Calculated properties

formula, symmetry, case, theory, remark, result
α-cristobalite SiO2(101) surface with 4.9 single silanol groups per nm², -, "band of the O-H stretch of weakly hydrogen-bonded OH bonded to Si (the higher in wavenumber of 2 such; 2 modes per cell) at the reacting site after the step O-MoOCl3* + H → O-MoOCl2* + HCl (earlier: MoOCl4 binds at O-H and loses Cl as HCl), 1.6 nm² surface cell", GGA-PBEsol, not checked against measurements; the product may have lower forms, "infrared intensity (per cell, field normal to the surface) 17 km/mol"
clean Co(0001), -, "surface Co atom (bonded to 9 Co, and to N of the adsorbate; 0.2 Å above the adsorbate-free surface's top heavy atom) beside intact adsorbed NH3, adsorption density 1.19 nm⁻²", r2SCAN ΔSCF on r2SCAN+rVV10 geometries, "its calibration, in a metal, may not carry over; about the mean of a spin-split line", "core-level Co 2p3/2 binding energy (from the Fermi level, calibrated to one measured line) 778.34 eV"
a Si vacancy near the interface of nitrided SiO2 on the polar faces of 4H-SiC, -, "3.2 Å into the 4H-SiC from interface 1, the Si face, (0001), of 4H-SiC against nitrided SiO2, at a site bonded to 4 C", HSE06, one site in one model; the defect moves or rebonds away from this site; its rebonding leaves an atom further out short of a bond; a broken-symmetry spin state; this method missed its lab check, effective correlation energy U (charge +1) 0.79 eV; effective correlation energy U (charge 0) 0.41 eV
rhombohedral lanthanum aluminate, -, "F in an interstitial position, μ_i = μ_i(pure element) for every species", HSE06, a lower state may be missing; not checked against measurements, formation energy with Fermi level in mid gap 0.85 eV; most stable charge with Fermi level in mid gap -1 e; formation energy with Fermi level at valence band top (charge +1) -1.50 eV; formation energy with Fermi level at valence band top (charge -1) 3.59 eV
a-In-Zn-O (cation ratio In:Zn = 1:2), -, "Zn atom (bonded to 5 O; to 4 O without the defect; 3.96 Å from the defect) at an O vacancy (charge 0; the missing O was bonded to 1 In and 3 Zn; nearest metals Zn at 1.5 Å, Zn at 1.7 Å, Zn at 1.8 Å, In at 2.8 Å and In at 2.9 Å)", r²SCAN, not checked against measurements; a learned potential made the glass; with the core hole its sign may differ, initial-state Zn 1s binding-energy shift (relative to its element's mean in the defect-free film) -0.11 eV; initial-state Zn 1s binding-energy shift (relative to the same atom without the defect) -0.31 eV
AlH3(N(CH3)3)* → AlH2(N(CH3)3)* + H* on Mo(110) precovered with 5.3 I per nm², -, supercell area of 1.12 nm², harmonic transition-state theory on r2SCAN+rVV10//rev-vdW-DF2, "the same calculation in rev-vdW-DF2 missed its lab check on clean surfaces' barriers; may be too fast, as any rise to the separated fragments isn't counted", "log10 of the reaction probability per collision from the gas (300 °C, if the layer doesn't block it) 0.0"
superlattice of alternating (110) layers of perovskite SrTiO3 and SrHfO3, -, "cation planes per layer: 3 and 1, stress: zero, space group: P21, axes: pseudocubic with a ≤ b", r2SCAN+rVV10, "this method missed its lab check; the cell is polar, so this may be a frozen ferroelectric's response; omits the quantum motion that keeps real SrTiO3 non-polar", soft-mode frequency along a 132 cm-1; soft-mode frequency along b 132 cm-1; soft-mode frequency along c 158 cm-1; soft-mode share of the ionic permittivity along a 0.48; soft-mode share of the ionic permittivity along b 0.18; soft-mode share of the ionic permittivity along c 0.24
reaction AlH3(N(CH3)3)* → AlH3* + N(CH3)3* on Al/Ir-terminated IrAl(110) precovered with 9.8 F per nm², -, supercell area of 1.02 nm², rev-vdW-DF2, this method missed its lab check on clean surfaces' barriers; the layer has a lower arrangement that the search missed; the surface itself rearranges; counts from the reactant's rearranged layer; the search may have missed a lower arrangement of the layer; may include a further rebuilding of the surface; no saddle was found on the path; the clean surface's value is doubtful, "energy of the proposed path's top less that on the clean surface, both relative to the gas -1.24 eV"
ferroelectric orthorhombic hafnium oxide, -, "substitutional Mg on the Hf site next to substitutional Si on the Hf site, charge -2, C1 symmetry, atom: the defect's Si, with 5 O as neighbours", r²SCAN, the structure may be metastable in r2SCAN, "single-atom (Einstein) wavenumber (stiffest axis, with all other atoms held) 581 cm-1; single-atom (Einstein) wavenumber (middle axis, with all other atoms held) 483 cm-1; single-atom (Einstein) wavenumber (softest axis, with all other atoms held) 449 cm-1"
the reaction Si3H8* + Cl* → SiH3SiH2SiH2* + HCl* on Si-terminated IrSi(011) (axes b < a < c) precovered with 7.6 Cl per nm², -, 1.57 nm² cell, harmonic transition-state theory on r2SCAN+rVV10//rev-vdW-DF2, "the same calculation in rev-vdW-DF2 missed its lab check on clean surfaces' barriers; the layer rearranges into a higher form than its reference, and a lower one may exist; may be too fast, as any rise to the separated fragments isn't counted", "log10 of the forward rate constant in s⁻¹ (200 °C, per site at unit coverages) -3.8; log10 of the forward rate constant in s⁻¹ (300 °C, per site at unit coverages) -1.3; log10 of the forward rate constant in s⁻¹ (400 °C, per site at unit coverages) 0.5"
"MoBr4* + H* → MoBr3* + HBr* reaction on the tetragonal polymorph of MoSi2, (110) surface, Mo/Si-terminated", -, -, harmonic transition-state theory on rev-vdW-DF2, "this method missed its lab check on barriers; the saddle is only one stage's, and another may be higher; DFT didn't follow the whole path; the saddle is mainly another motion than the bond's breaking", "log10 of the forward rate constant in s⁻¹ (200 °C, per site at unit coverages) -8.1; log10 of the forward rate constant in s⁻¹ (300 °C, per site at unit coverages) -4.3; log10 of the forward rate constant in s⁻¹ (400 °C, per site at unit coverages) -1.7; log10 of the backward rate constant in s⁻¹ (300 °C, per site at unit coverages) 9.1"
structurally distorted (100)-oriented cubic TaN with a bare surface, -, "Cl atom (in ClSi; bonded to Si, and to Ta of the surface) of reacted SiCl2 (split into ClSi (on N and Ta) and Cl (on Ta)), adsorption density 0.65 nm⁻²", r2SCAN+rVV10, "the thin slab distorts; the surface is metastable, as it has a lower form; includes a rearrangement of the slab; other products may be lower", bond length Cl-Si 2.26 Å; bond length Cl-Ta (to the surface) 2.62 Å; height above the adsorbate-free surface's top heavy atom 1.9 Å
silicon nitride, "P31c, #159", "α-Si3N4 structure type, [2-1-10] uniaxial tensile loading, transverse and shear stresses relaxed", r²SCAN, -, "transverse strain (perpendicular to the load and to [01-10], at 15% tensile strain) -1.9 %; transverse strain (perpendicular to the load and to [01-10], at 17.5% tensile strain) -2.0 %; transverse strain (perpendicular to the load and to [01-10], at 18.4% tensile strain) -2.0 %; transverse strain (perpendicular to the load and to [01-10], at 18.8% tensile strain) -1.9 %; transverse strain (perpendicular to the load and to [01-10], at 19.1% tensile strain) -1.9 %"
non-crystalline In–Ga–Zn oxide with [In]:[Ga]:[Zn] = 1:3:6, -, "Ga atom (bonded to 5 O; 2.12 Å from the defect) at an O vacancy (charge 0; the missing O was bonded to 1 Ga and 3 Zn; nearest metals Zn at 1.7 Å, Zn at 1.7 Å, Zn at 1.9 Å, Ga at 2.1 Å and Ga at 3.3 Å)", HSE06 on r2SCAN geometries, such values missed their lab check; a learned potential made the glass, quadrupole coupling C_Q of ⁷¹Ga 17.9 MHz
the reaction Ti(C6H6)2(g) + 6 Al(CH3)2Cl(g) + 9/2 H2(g) → Al3Ti(s) + 3 Al(CH3)Cl2(g) + 2 C6H6(g) + 9 CH4(g), -, -, CCSD(T) with measured sublimation enthalpies and rev-vdW-DF2's formation energy of the solid, -, reaction enthalpy at 298 K -6.15 eV
4H-silicon carbide, -, "substitutional Ir on the Si site, 4H polytype, charge +1, on the Si site with 4 C at 1.88 to 1.89 Å, atom: Si with 4 C at 1.87 to 1.90 Å, 3.1 Å from the defect", r2SCAN ΔSCF, such values missed their lab check; the frozen core may make Si's shifts 10 to 20% too large, core-level Si 2p binding-energy shift (relative to the same site in the perfect crystal) 0.33 eV; core-level Si 2p binding-energy shift (relative to the mean over Si's sites in the perfect crystal) 0.31 eV; initial-state part of the Si 2p shift (relative to the same site in the perfect crystal) 0.39 eV; final-state (screening) part of the Si 2p shift (relative to the same site in the perfect crystal) -0.06 eV
O vacancy in amorphous In–Hf–Zn–O with a cation ratio In:Hf:Zn of 3:1:2, -, "averaged over 3 sites whose O site has 2 In and 2 Zn neighbours, Fermi energy at the CBM, μ taken from ½O2", HSE06, "a learned potential made the glass; not checked against measurements; some of its traps are shallow in r2SCAN, and may ionise in a larger cell; at some sites another trap is over 1 eV lower", formation energy (charge 0) 3.36 eV
polar-oriented GaN with SiO2 overlayers, -, "N dangling bond (backed by three Ga) with O in place of the N (charge 0; 1.0 Å into the GaN from the interface at the N face (000-1) of GaN; nearest its centre are O at 0.0 Å, Ga at 1.9 Å and Ga at 1.9 Å) in a stack", PBEsol on HSE06 geometries, atoms' shifts narrowly missed their lab check; one small model of the interface, initial-state N 1s binding-energy shift caused by the defect (one atom 3.1 Å from the defect's centre) 0.06 eV; initial-state O 1s binding-energy shift caused by the defect (one atom 3.1 Å from the defect's centre) -0.05 eV; initial-state N 1s binding-energy shift caused by the defect (mean over 4 atoms 3.2 Å from the defect's centre) 0.07 eV; initial-state N 1s binding-energy shift caused by the defect (one atom 3.3 Å from the defect's centre) 0.10 eV; initial-state O 1s binding-energy shift caused by the defect (one atom 3.4 Å from the defect's centre) -0.06 eV
H interstitial in an amorphous In-Si mixed oxide (In:Si = 5:1 by moles of metal), -, "site-averaged, O coordinated to 4 In", r²SCAN, a learned potential made the glass; not checked against measurements, energy relative to the average O site (charge +1) 0.01 eV
the aqueous cleavage of the Si-Si bond of SiH2(SiH3)-SiH3 (a cluster model of silicon) by water, -, "4 further explicit waters, in pure water, direct path with no adduct", ωB97M-V/SMD//B3LYP-D4, this method missed its lab check, gas-phase electronic part of the Gibbs energy barrier at 25 °C 135.0 kJ/mol; continuum solvation part of the Gibbs energy barrier at 25 °C -50.3 kJ/mol; zero-point part of the Gibbs energy barrier at 25 °C -4.5 kJ/mol; thermal enthalpy part of the Gibbs energy barrier at 25 °C -1.3 kJ/mol; entropic (-TΔS) part of the Gibbs energy barrier at 25 °C 49.0 kJ/mol
one Pb atom on free-standing monolayer 1T-TiS2 with one S vacancy in the upper face, -, where it lands from above, r2SCAN+rVV10, this method missed its lab check, height above the sheet's mid-plane 2.44 Å
ferroelectric Pca2_1 Hf0.5Zr0.5O2(001) film sandwiched between W(110) electrodes under short-circuit conditions, -, "8 cation planes thick, ordered alloy, bcc W strained to fit the film, abrupt single-domain model, polarization counted from cubic fluorite, with V in place of all the outermost cations and 1/2 O added for each outermost cation at its top interface, polarized toward the top interface", LDA on r2SCAN+rVV10 geometries, not checked against measurements; sensitive to spin, out-of-plane electric field in the film (negative if it opposes the polarization) 5.0 MV/cm
wurtzite AlN, P63mc, "Ca on Al's site next to a vacancy of N, net spin 0 μB at charge 0 and 1 μB at charge -1", r²SCAN, this method missed its lab check, transition level above valence band (0/-1) 3.99 eV; transition level below conduction band (0/-1) 0.91 eV
conversion of adsorbed cyclic CCCHCHCH into adsorbed CHCHCHCC on Ni2Al3(10-11) with Al termination, -, -, RPBE//rev-vdW-DF2, not checked against measurements, reaction energy (each species adsorbed separately) 0.62 eV